transition-state theory on ωB97M-V//r2SCAN+rVV10 with a CCSD(T) cluster correction run on Si(100)-(2×1):H with one H on each dimer atom, etch step (*Si)2(*SiH)SiF + HF(g) → (*Si)2SiF2 + *SiH2 (HF breaking the Si-Si dimer bond), 1.18 nm² supercell (remark: r2SCAN+rVV10 missed its lab check on barriers) finished: log10 of the rate of crossing the barrier in s⁻¹ (from the gas at 1 Torr, per free site, 25 °C) = -19.7, log10 of the rate of crossing the barrier in s⁻¹ (from the gas at 1 Torr, per free site, 250 °C) = -9.9, log10 of the rate of crossing the barrier in s⁻¹ (from the gas at 1 Torr, per free site, 600 °C) = -4.5, log10 of the rate constant of crossing the barrier in s⁻¹ (from the adsorbed state, 25 °C) = -15.5, log10 of the rate constant of crossing the barrier in s⁻¹ (from the adsorbed state, 250 °C) = -3.5, log10 of the rate constant of crossing the barrier in s⁻¹ (from the adsorbed state, 600 °C) = 2.9